First-principles data

[DFT (r2SCAN)] calcium diazenide (CaN2) (No. 15): elastic constant C46 = 22.5 GPa
[DFT (r2SCAN)] MoAl3 (No. 12): elastic constant C11 = 307 GPa, elastic constant C12 = 108 GPa, elastic constant C13 = 45.1 GPa, elastic constant C22 = 250 GPa, elastic constant C23 = 90.1 GPa, elastic constant C33 = 289 GPa
[DFT (r2SCAN)] Rh5PtGa6 (Immm): elastic constant C11 = 284 GPa, elastic constant C12 = 180 GPa, elastic constant C13 = 158 GPa, elastic constant C22 = 250 GPa, elastic constant C23 = 182 GPa, elastic constant C33 = 284 GPa
[DFT (r2SCAN)] La4Cu2O (No. 139): elastic constant C11 = 99.8 GPa, elastic constant C12 = 37.2 GPa, elastic constant C13 = 49.3 GPa, elastic constant C33 = 97.3 GPa, elastic constant C44 = 16.9 GPa, elastic constant C66 = 28.5 GPa